hexagonal VSb (No. 191) by DFT (LDA) => density of electronic states g(E) within roughly 0.4 eV on either side of the Fermi level 0.888 states/eV per atom
hexagonal Ni2B (No. 194) by DFT-r2SCAN => density of electronic states g(E) within roughly 0.4 eV on either side of the Fermi level 0.570 states/eV per atom
HfNbSeSTe2 (P3m1), 1 + 1 superlattice by DFT (LDA) => density of electronic states g(E) within roughly 0.4 eV on either side of the Fermi level 0.500 states/eV per atom
orthorhombic Au4CuIn (No. 65) by HSE12s => density of electronic states g(E) within roughly 0.4 eV on either side of the Fermi level 0.235 states/eV per atom
Ta4ReWMn2 (Pmm2) by DFT-PBEsol => density of electronic states g(E) within roughly 0.4 eV on either side of the Fermi level 0.492 states/eV per atom
monoclinic Sc3CuPt (No. 10), 1 + 1 superlattice by WC => density of electronic states g(E) within roughly 0.4 eV on either side of the Fermi level 0.921 states/eV per atom
trigonal AlAg (No. 164), 4 + 4 superlattice by DFT-HSE06 => density of electronic states g(E) within roughly 0.4 eV on either side of the Fermi level 0.279 states/eV per atom
tetragonal In2SeS (No. 123), 1 + 1 superlattice by DFT-r2SCAN => density of electronic states g(E) within roughly 0.4 eV on either side of the Fermi level 0.412 states/eV per atom